With PBEsol, we obtain for Mn substituting for Cd (Mn_Cd) (site 1 of 3) in MgCd5Te6 (R3, No. 146) (site fraction 1/10) a total magnetization of the cell of 5 Bohr magnetons and a highest spin moment of any atom of 4.284 Bohr magnetons.

With r²SCAN, we obtain for Fe substituting for Pt (Fe_Pt) in Tl2PtCl6 (thallium hexachloroplatinate) (Fm-3m, No. 225) (site fraction 1/4) a total magnetization of the cell of 4 Bohr magnetons and a highest spin moment of any atom of 3.548 Bohr magnetons.

With r²SCAN+SOC, we obtain for a neutral vacancy on the Si sublattice (V_Si) (site 2 of 2) in NpSi3 (P4/mmm, No. 123) (cell size N_atoms = 32) (remark: doubtful) a total magnetization of the cell of 1.158 Bohr magnetons.

With TASK, we obtain for vanadium substituting for Hg in cinnabar-type mercury telluride (site fraction 1/12) a total magnetization of the cell of 3.007 Bohr magnetons and a highest spin moment of any atom of 2.793 Bohr magnetons.